Simulation summary

With harmonic transition-state theory on rev-vdW-DF2, we obtain for the loss of one H atom from adsorbed CH2NH to the Al/Ni-terminated NiAl(110) surface, leaving CH2N* and H* (remark: this method missed its lab check on barriers) a log10 of the forward rate constant in s⁻¹ (200 °C) of 4.7, a log10 of the forward rate constant in s⁻¹ (300 °C) of 6.3, a log10 of the forward rate constant in s⁻¹ (400 °C) of 7.4, a log10 of the backward rate constant in s⁻¹ (300 °C, per site at unit coverages) of 2.0 and a log10 of the reaction probability per collision from the gas (300 °C) of -1.8. With harmonic transition-state theory on RPBE//rev-vdW-DF2, we obtain for the reaction CH3CH* → CH3C* + H* on Si-terminated HfSi(210) (axes b < c < a) a log10 of the forward rate constant in s⁻¹ (200 °C) of 2.6, a log10 of the forward rate constant in s⁻¹ (300 °C) of 4.5, a log10 of the forward rate constant in s⁻¹ (400 °C) of 5.8 and a log10 of the backward rate constant in s⁻¹ (300 °C, per site at unit coverages) of 7.2. With harmonic transition-state theory on optB88-vdW//rev-vdW-DF2, we obtain for the reaction BC* → B* + C* on Si-terminated tetragonal MoSi2(112) (remark: the same calculation in rev-vdW-DF2 missed its lab check on barriers; the saddle has no imaginary mode on a rigid slab; the surface itself rearranges) a log10 of the forward rate constant in s⁻¹ (200 °C) of -5.7, a log10 of the forward rate constant in s⁻¹ (300 °C) of -2.4 and a log10 of the forward rate constant in s⁻¹ (400 °C) of -0.1. With harmonic transition-state theory on r2SCAN+rVV10//rev-vdW-DF2, we obtain for CH3CH2CH2C* → CH3CH2CHC* + H* on the Si-terminated tetragonal WSi2(112) surface (remark: the same calculation in rev-vdW-DF2 missed its lab check on barriers) a log10 of the forward rate constant in s⁻¹ (200 °C) of 2.3, a log10 of the forward rate constant in s⁻¹ (300 °C) of 4.2, a log10 of the forward rate constant in s⁻¹ (400 °C) of 5.6 and a log10 of the backward rate constant in s⁻¹ (300 °C, per site at unit coverages) of 3.8. Calculations on Ti(CH3)2* → Ti(CH3)* + CH3* on N/Ti-terminated TiN(100) with harmonic transition-state theory on RPBE//rev-vdW-DF2 yield a log10 of the forward rate constant in s⁻¹ (200 °C) of 1.1, a log10 of the forward rate constant in s⁻¹ (300 °C) of 3.5, a log10 of the forward rate constant in s⁻¹ (400 °C) of 5.2 and a log10 of the backward rate constant in s⁻¹ (300 °C, per site at unit coverages) of 13.1. Calculations on CH2C(O)CHCC(CC)CC* → CH2C(O)CHCC(C)CC* + C* on Ru(10-11) with harmonic transition-state theory on rev-vdW-DF2 (remark: this method missed its lab check on barriers) yield a log10 of the forward rate constant in s⁻¹ (200 °C) of 3.0, a log10 of the forward rate constant in s⁻¹ (300 °C) of 4.8, a log10 of the forward rate constant in s⁻¹ (400 °C) of 6.0 and a log10 of the backward rate constant in s⁻¹ (300 °C, per site at unit coverages) of -2.0. With harmonic transition-state theory on r2SCAN+rVV10//rev-vdW-DF2, we obtain for the dissociation of BH2N(C(CH3)(NCH(CH3)2))(CH(CH3)2)* into BHN(C(CH3)(NCH(CH3)2))(CH(CH3)2)* and H* on the Cu(111) surface (remark: the same calculation in rev-vdW-DF2 missed its lab check on barriers) a log10 of the forward rate constant in s⁻¹ (200 °C) of 7.7, a log10 of the forward rate constant in s⁻¹ (300 °C) of 8.7, a log10 of the forward rate constant in s⁻¹ (400 °C) of 9.4, a log10 of the backward rate constant in s⁻¹ (300 °C, per site at unit coverages) of 10.4 and a log10 of the reaction probability per collision from the gas (300 °C) of 0.0. Calculations on the dissociation of adsorbed BHF into adsorbed BF and H on Rh(211) with harmonic transition-state theory on r2SCAN+rVV10//rev-vdW-DF2 (remark: the same calculation in rev-vdW-DF2 missed its lab check on barriers; the saddle is mainly another motion than the bond's breaking; the slab's lower magnetic state isn't used) yield a log10 of the forward rate constant in s⁻¹ (200 °C) of 12.4, a log10 of the forward rate constant in s⁻¹ (300 °C) of 12.5, a log10 of the forward rate constant in s⁻¹ (400 °C) of 12.5 and a log10 of the backward rate constant in s⁻¹ (300 °C, per site at unit coverages) of -2.3. With harmonic transition-state theory on optB88-vdW//rev-vdW-DF2, we obtain for the reaction CH3CCHC(CH3)O* → CH3CCHC(CH2)O* + H* on Mo(110) (remark: the same calculation in rev-vdW-DF2 missed its lab check on barriers) a log10 of the forward rate constant in s⁻¹ (200 °C) of 7.3, a log10 of the forward rate constant in s⁻¹ (300 °C) of 8.2, a log10 of the forward rate constant in s⁻¹ (400 °C) of 8.9 and a log10 of the backward rate constant in s⁻¹ (300 °C, per site at unit coverages) of 3.5. Calculations on the reaction Co(EtCp)* → Co* + (EtCp)* on Al/Co-terminated CoAl(110) with harmonic transition-state theory on rev-vdW-DF2 (remark: this method missed its lab check on barriers; DFT didn't follow the whole path) yield a log10 of the forward rate constant in s⁻¹ (200 °C) of -1.8, a log10 of the forward rate constant in s⁻¹ (300 °C) of 0.7 and a log10 of the forward rate constant in s⁻¹ (400 °C) of 2.4. With harmonic transition-state theory on r2SCAN+rVV10//rev-vdW-DF2, we obtain for the reaction EtCpH* → (EtCp)* + H* on Si-terminated NiSi2(111) (EtCpH: 1-ethylcyclopentadiene) (remark: the same calculation in rev-vdW-DF2 missed its lab check on barriers) a log10 of the forward rate constant in s⁻¹ (200 °C) of 4.0, a log10 of the forward rate constant in s⁻¹ (300 °C) of 5.8, a log10 of the forward rate constant in s⁻¹ (400 °C) of 7.1, a log10 of the backward rate constant in s⁻¹ (300 °C, per site at unit coverages) of 5.2 and a log10 of the reaction probability per collision from the gas (300 °C) of -0.1. Calculations on the reaction CH3C(CH2)NH* → CH3C(CH2)N* + H* on Ni/Si-terminated NiSi(111) with harmonic transition-state theory on rev-vdW-DF2 (remark: this method missed its lab check on barriers) yield a log10 of the forward rate constant in s⁻¹ (200 °C) of -0.2, a log10 of the forward rate constant in s⁻¹ (300 °C) of 2.1, a log10 of the forward rate constant in s⁻¹ (400 °C) of 3.8 and a log10 of the backward rate constant in s⁻¹ (300 °C, per site at unit coverages) of 0.5. With harmonic transition-state theory on RPBE//rev-vdW-DF2, we obtain for HCN(ads) → CN(ads) + H(ads) on Si-terminated TaSi2(10-12) (remark: the surface itself rearranges) a log10 of the forward rate constant in s⁻¹ (200 °C) of 3.5, a log10 of the forward rate constant in s⁻¹ (300 °C) of 5.3, a log10 of the forward rate constant in s⁻¹ (400 °C) of 6.6, a log10 of the backward rate constant in s⁻¹ (300 °C, per site at unit coverages) of 7.4 and a log10 of the reaction probability per collision from the gas (300 °C) of -1.7. With harmonic transition-state theory on r2SCAN+rVV10//rev-vdW-DF2, we obtain for the dissociation of adsorbed SiH2F into adsorbed SiHF and H on Ir(211) (remark: the same calculation in rev-vdW-DF2 missed its lab check on barriers; a pose with a barely broken bond is lower; the saddle is mainly another motion than the bond's breaking) a log10 of the forward rate constant in s⁻¹ (200 °C) of 11.6, a log10 of the forward rate constant in s⁻¹ (300 °C) of 11.9 and a log10 of the forward rate constant in s⁻¹ (400 °C) of 12.1. With harmonic transition-state theory on rev-vdW-DF2, we obtain for the decomposition Pt(CH3)2(CO)2* → Pt(CH2)(CH3)(CO)2* + H* over Si-terminated PtSi(011), indexed with b < a < c (remark: this method missed its lab check on barriers; the barrier may be too low, as DFT didn't follow the whole path; it probably has a faster way to split) a log10 of the forward rate constant in s⁻¹ (200 °C) of 6.0, a log10 of the forward rate constant in s⁻¹ (300 °C) of 7.0, a log10 of the forward rate constant in s⁻¹ (400 °C) of 7.8, a log10 of the backward rate constant in s⁻¹ (300 °C, per site at unit coverages) of -0.7 and a log10 of the reaction probability per collision from the gas (300 °C) of -0.1. Calculations on SiBr2(a) → SiBr(a) + Br(a) on the Si-terminated (111) face of TiSi2, Strukturbericht C54 with harmonic transition-state theory on r2SCAN+rVV10//rev-vdW-DF2 (remark: the same calculation in rev-vdW-DF2 missed its lab check on barriers) yield a log10 of the forward rate constant in s⁻¹ (200 °C) of 7.1, a log10 of the forward rate constant in s⁻¹ (300 °C) of 8.1, a log10 of the forward rate constant in s⁻¹ (400 °C) of 8.8, a log10 of the backward rate constant in s⁻¹ (300 °C, per site at unit coverages) of 8.3 and a log10 of the reaction probability per collision from the gas (300 °C) of 0.0. Calculations on CH2NH(ads) → CHNH(ads) + H(ads) on Si-terminated CoSi2(111) with harmonic transition-state theory on RPBE//rev-vdW-DF2 yield a log10 of the forward rate constant in s⁻¹ (200 °C) of 4.5, a log10 of the forward rate constant in s⁻¹ (300 °C) of 6.1, a log10 of the forward rate constant in s⁻¹ (400 °C) of 7.2, a log10 of the backward rate constant in s⁻¹ (300 °C, per site at unit coverages) of 6.5 and a log10 of the reaction probability per collision from the gas (300 °C) of -4.7. Calculations on the bond scission of adsorbed Ti(C2H4)I3 that gives TiI3* and C2H4* on the Al-terminated (110) surface of Al3Ti with harmonic transition-state theory on r2SCAN+rVV10//rev-vdW-DF2 (remark: the same calculation in rev-vdW-DF2 missed its lab check on barriers; may include the slab's own magnetism; the program warned about an electronic state) yield a log10 of the forward rate constant in s⁻¹ (200 °C) of 8.9, a log10 of the forward rate constant in s⁻¹ (300 °C) of 9.7, a log10 of the forward rate constant in s⁻¹ (400 °C) of 10.2 and a log10 of the backward rate constant in s⁻¹ (300 °C, per site at unit coverages) of 11.4. Calculations on the reaction Mo(N(CH3)2)3(NH2)* → Mo(N(CH3)2)3(NH)* + H* on Mo/N-terminated β-Mo2N(001) with harmonic transition-state theory on r2SCAN+rVV10//rev-vdW-DF2 (remark: the same calculation in rev-vdW-DF2 missed its lab check on barriers) yield a log10 of the forward rate constant in s⁻¹ (200 °C) of 4.9, a log10 of the forward rate constant in s⁻¹ (300 °C) of 6.4, a log10 of the forward rate constant in s⁻¹ (400 °C) of 7.4 and a log10 of the backward rate constant in s⁻¹ (300 °C, per site at unit coverages) of 0.6. Calculations on CCCCC* → CCCC* + C* on Co/Si-terminated CoSi(100) with harmonic transition-state theory on optB88-vdW//rev-vdW-DF2 (remark: the same calculation in rev-vdW-DF2 missed its lab check on barriers; the saddle has no imaginary mode on a rigid slab; the barrier may be too low, as DFT didn't follow the whole path) yield a log10 of the forward rate constant in s⁻¹ (200 °C) of -3.0, a log10 of the forward rate constant in s⁻¹ (300 °C) of -0.2 and a log10 of the forward rate constant in s⁻¹ (400 °C) of 1.7. With harmonic transition-state theory on rev-vdW-DF2, we obtain for *CH3C → *CH3 + *C on δ-Ni2Si(100) (Ni-terminated, cell axes b < a < c) (remark: this method missed its lab check on barriers) a log10 of the forward rate constant in s⁻¹ (200 °C) of 0.3, a log10 of the forward rate constant in s⁻¹ (300 °C) of 2.7, a log10 of the forward rate constant in s⁻¹ (400 °C) of 4.3 and a log10 of the backward rate constant in s⁻¹ (300 °C, per site at unit coverages) of 8.6. With harmonic transition-state theory on RPBE//rev-vdW-DF2, we obtain for the reaction HI* → H* + I* on Al-terminated γ-TiAl(110) (remark: the path may rise further; only an estimate, as no saddle converged) a log10 of the forward rate constant in s⁻¹ (200 °C) of 13.0, a log10 of the forward rate constant in s⁻¹ (300 °C) of 13.1, a log10 of the forward rate constant in s⁻¹ (400 °C) of 13.1, a log10 of the backward rate constant in s⁻¹ (300 °C, per site at unit coverages) of 0.3 and a log10 of the reaction probability per collision from the gas (300 °C) of -1.9. With harmonic transition-state theory on rev-vdW-DF2, we obtain for the reaction Rh(C2H5)Cl2* + H* → RhCl2* + C2H6* on Al/Rh-terminated RhAl(110) (remark: this method missed its lab check on barriers) a log10 of the forward rate constant in s⁻¹ (200 °C, per site at unit coverages) of 4.8, a log10 of the forward rate constant in s⁻¹ (300 °C, per site at unit coverages) of 6.4, a log10 of the forward rate constant in s⁻¹ (400 °C, per site at unit coverages) of 7.5 and a log10 of the backward rate constant in s⁻¹ (300 °C, per site at unit coverages) of 2.5. Calculations on the reaction W((CH3)3CN)2(N(CH3)2)2* → W((CH3)3CN)2(CH3NCH2)(N(CH3)2)* + H* on W(110) with harmonic transition-state theory on RPBE//rev-vdW-DF2 yield a log10 of the forward rate constant in s⁻¹ (200 °C) of 4.7, a log10 of the forward rate constant in s⁻¹ (300 °C) of 6.1, a log10 of the forward rate constant in s⁻¹ (400 °C) of 7.1, a log10 of the backward rate constant in s⁻¹ (300 °C, per site at unit coverages) of -4.4 and a log10 of the reaction probability per collision from the gas (300 °C) of -11.9.